{"formula": "Fe3GaB4", "sg": "Pmmm", "case": "(111) surface plane", "xc": "r²SCAN", "surface energy per unit area [J/m²]": 1.36}
{"formula": "Ni4Al3Si5", "sg": "R3m", "case": "(10-14) surface plane, spin-unpolarized", "xc": "r²SCAN", "surface energy per unit area [J/m²]": 1.62}
{"formula": "BiRuS", "sg": "P213", "case": "(201) surface plane", "xc": "r²SCAN", "surface energy per unit area [J/m²]": 0.79}
{"formula": "BiCuCl4", "sg": "P21/c", "case": "(111) surface plane", "xc": "r²SCAN", "surface energy per unit area [J/m²]": 0.13}
{"formula": "Ag2BiBr2F3", "sg": "P-1", "case": "(013) surface", "xc": "r²SCAN", "remark": "perhaps lowered by a distortion", "surface energy per unit area [J/m²]": 0.19}
{"formula": "CuBe2P2N5", "sg": "Cmc21", "case": "(100) surface plane", "xc": "r²SCAN", "surface energy per unit area [J/m²]": 0.81}
{"formula": "TaWCoNiB2", "sg": "Pmn21", "case": "(011) surface, no spin", "xc": "r²SCAN", "surface energy per unit area [J/m²]": 3.79}
{"formula": "GaAlN2", "sg": "P-4m2", "case": "(102) surface plane", "xc": "r²SCAN", "remark": "may be polar", "surface energy per unit area [J/m²]": 2.65}